compound; symmetry; system; functional; remark; E_form (EF at midgap) [eV]; energetically most favorable charge state, Fermi level halfway between VBM and CBM [e]
monoclinic HfO2; -; Ni substitutional on Hf (Ni_Hf), μi = μi(pure element) for every species; rev-vdW-DF2 with HSE06 band edges; not checked against measurements; 8.79; -2
calcium fluoride (CaF2); Fm-3m; Ge substitutional on Ca (Ge_Ca), μi = μi(pure element) for every species; rev-vdW-DF2 with HSE06 band edges; not checked against measurements; 6.14; 0.00
wurtzite CdSe; P63mc; Ti interstitial (Ti_i), μi = μi(pure element) for every species; rev-vdW-DF2 with HSE06 band edges; "a lower state may be missing; not checked against measurements"; 0.28; 2
zinc indium gallium oxide (ZnInGaO4); R3m; Ta substitutional on Zn (Ta_Zn), μi = μi(pure element) for every species; rev-vdW-DF2 with HSE06 band edges; "an unsure finite-size correction; not checked against measurements"; -5.50; 3